Compound & Symmetry & Method & EFG V$_{zz}$ (Sn) [×10²¹ V/m²] & Quadrupole asymmetry parameter for tin & EFG V$_{zz}$ (Sb) [×10²¹ V/m²] & Quadrupole asymmetry parameter for antimony & Sb quadrupolar coupling constant C$_{Q}$ (absolute value) [MHz] & Position of the highest-frequency peak in the antimony NQR spectrum [MHz] \\
\hline
SnSbSe & R$\bar{3}$m, #166 & r2SCAN+rVV10 & -7.10 & 0.00 & -6.42 & 0.00 & 84.3 & 25.3 \\